Simulation summary

* GaAs (#216), struck As lattice atom, PKA coordinated by 4 Ga, 144-atom supercell, 0 K, recoil direction [0.17 -1 0.01], 48° from the direction to a bonded neighbor, impact parameter 1.6 Å with the Ga atom 4.4 Å ahead: r2SCAN molecular dynamics farthest excursion of the struck atom (after a recoil of 6.91 eV) 1.58 Å, farthest excursion of the struck atom (after a recoil of 9.95 eV) 2.45 Å, farthest excursion of the struck atom (after a recoil of 11.9 eV) 2.95 Å, farthest excursion of the struck atom (after a recoil of 14.3 eV) 3.63 Å, farthest excursion of the struck atom (after a recoil of 15.7 eV) 5.41 Å, farthest excursion of the struck atom (after a recoil of 17.2 eV) 5.52 Å
* Si3N4, struck N lattice atom, β-Si3N4 type, primary knock-on atom on a 3-fold axis with 3 bonds to Si, simulation cell of 182 atoms at 0 K, initial velocity along [0.03 -0.27 0.24 1], at 41° to the vector to a bonded neighbour, aimed 0.9 Å off the N atom 2.7 Å ahead: r2SCAN molecular dynamics farthest excursion of the struck atom (after a recoil of 11.9 eV) 1.19 Å, farthest excursion of the struck atom (after a recoil of 14.3 eV) 1.37 Å, farthest excursion of the struck atom (after a recoil of 15.7 eV) 1.55 Å, farthest excursion of the struck atom (after a recoil of 17.2 eV) 2.25 Å